W(CH3)Br4* dissociation into WBr4* and CH3* on W(110) / optB88-vdW//rev-vdW-DF2 (remark: this method puts whole depositions too far uphill) / energy of reaction with all species adsorbed separately -0.84 eV